With rev-vdW-DF2//r2SCAN+rVV10, we obtain for the reaction AlMe3 → AlMe2* + Me* (dissociative adsorption) on bare monoclinic WO3(001) (1.08 nm² surface cell) (remark: r2SCAN+rVV10 missed its lab check on barriers) a TS energy vs. separated reactants of -0.35 eV and a barrier for the back reaction out of an intermediate of 0.43 eV.
With HSE06-D3(BJ)//r2SCAN+rVV10 with a CCSD(T) cluster correction, we obtain for the etch step (*CH2)SiF3 + HF(g) + NH3(g) → *CH3 + NH3(g) + SiF4(g) (HF breaking the last Si-C back bond, with NH3 as the proton's relay) on hydroxylated α-cristobalite SiO2(101) (4.9 OH/nm², single silanols) (1.63 nm² surface cell) (remark: r2SCAN+rVV10 missed its lab check on barriers; a barrierless path may exist; a higher saddle may lie on the way; the saddle covers only a later part of the step) an E_TS (relative to separated reactants) of 0.20 eV.